crystal  functional  remark  result
single Rh adatom at an A-type step on Rh(111) with Ag in every other edge site  r2SCAN+rVV10  this method missed its lab check on barriers; the adatom is metastable, as it's lower once it enters or rearranges the surface; the slab's magnetism may be an artefact; the added element's arrangement is assumed  hopping barrier on the upper terrace 0.280 eV; hopping barrier along the step's foot 0.692 eV; Ehrlich-Schwoebel barrier by a hop (descent saddle less terrace saddle) 0.975 eV; Ehrlich-Schwoebel barrier by exchange (descent saddle less terrace saddle) 0.197 eV
single Cu adatom at a B-type step on Cu(111) with Ni in every other edge site  RPBE  the same calculation in r2SCAN+rVV10 missed its lab check on barriers; the added element's arrangement is assumed  hopping barrier on the upper terrace 0.065 eV; hopping barrier along the step's foot 0.370 eV; barrier for descending the step by a hop, from its upper edge 0.376 eV; Ehrlich-Schwoebel barrier by a hop (descent saddle less terrace saddle) 0.186 eV; barrier for descending the step by exchange, from its upper edge 0.322 eV; Ehrlich-Schwoebel barrier by exchange (descent saddle less terrace saddle) 0.132 eV